DFT results

•Si≡N3 defect near the interface of Si3N4 on polar-face GaN, 1.0 Å into the amorphous Si3N4 from interface 2, the N face, (000-1), of GaN against Si3N4, total charge +1, reaction: Si-H + H on an anion → bare Si + H2 by HISS (remark: one path at one site in one model; the bonds that change differ from those named; not checked against measurements) -> initial-state energy relative to an isolated neutral dangling bond, gas-phase H2 and a hole at the valence-band maximum of GaN -4.92 eV, ΔE of the transition state vs. lone neutral DB, free H2 and one hole at E_VBM(GaN) -2.89 eV, ΔE of the final state (reference: dangling bond alone at q = 0, free H2, one hole at the GaN VBM) -3.21 eV